DFT results

r²SCAN gives MnIn in P4/mmm a magnetization M of 1.88 μB per atom. OFR2 gives Co3Al4 in I4/mmm, no. 139 a magnetization M of 0.39 μB per atom. HISS gives Fe3B in I-42m, no. 121 ((001)-plane biaxial strain: -1.5%) a magnetization M of 1.97 μB per atom. r²SCAN predicts that RbFeGaF6 in P312, no. 149 has a magnetization M of 0.44 μB per atom. vdW-DF2 gives Cr3Au5 in Cmmm, no. 65 (remark: not the ground state) a magnetization M of 1.49 μB per atom. HSE06 predicts that SrMnSn3 in Pm-3m, no. 221 (lattice fixed to that of SrMnGa3) has a magnetization M of 0.60 μB per atom. PBEsol gives Sc6IrCo5 in Cmmm, no. 65 (+3% [001] uniaxial strain) a magnetization M of 0.05 μB per atom. vdW-DF-cx gives Na2MnSnS4 in I-4 a magnetization M of 0.00 μB per atom. PBEsol predicts that Ba6Cu5O15 in R32, no. 155 has a magnetization M of 0.27 μB per atom. HSE06 predicts that CoGa2O6 in Pnnm (spins alternating (001) planes) has a magnetization M of 0.00 μB per atom. HSE06 predicts that W2Ru7Co in P3m1, no. 156 has a magnetization M of 0.16 μB per atom. r²SCAN predicts that MnCo2PdNi4 in P-4m2, no. 115 (remark: doubtful: the cell isn't fully relaxed) has a magnetization M of 1.32 μB per atom. PBEsol predicts that Sc4TiCd5 in P4/mmm, no. 123 ((110)-plane biaxial strain: -1%) has a magnetization M of 0.07 μB per atom. r²SCAN+rVV10 predicts that C6H14Cl4CoAs2 in P21/c, no. 14 has a magnetization M of 0.11 μB per atom. PBEsol+SOC gives Y2Mn3NiSi4 in P-4m2, no. 115 a magnetization M of 0.33 μB per atom. HISS gives Y2TiAu6 in P6/mmm, no. 191 a magnetization M of 0.19 μB per atom. r²SCAN predicts that MnRh2WO8 in Cmmm, no. 65 ((100)-plane biaxial strain: -2.4%) has a magnetization M of 0.28 μB per atom. PBEsol+U gives ErTl3 in Pm-3m, no. 221 a magnetization M of 0.00 μB per atom. TASK gives GdYO4 in C2/m (C2/m order with 64% unlike pairs) a magnetization M of 1.17 μB per atom. r²SCAN+rVV10 predicts that Fe2Pd3Ni3 in Pmmm, no. 47 ((001)-plane biaxial strain: -1%) has a magnetization M of 1.25 μB per atom. PBEsol gives wurtzite MnTe in P63mc (+1% biaxial strain in the (10-10) plane) (remark: not the ground state) a magnetization M of 2.46 μB per atom. BEEF-vdW gives Pr2CuN3 in Immm, no. 71 a magnetization M of 0.54 μB per atom. r²SCAN predicts that Mn2IrCo2CuAl2 in P-4m2, no. 115 (P-4m2 ordering, 67% unlike pairs) has a magnetization M of 1.15 μB per atom. PBEsol+SOC predicts that VPt7 in Fm-3m, no. 225 (remark: doubtful) has a magnetization M of 0.14 μB per atom.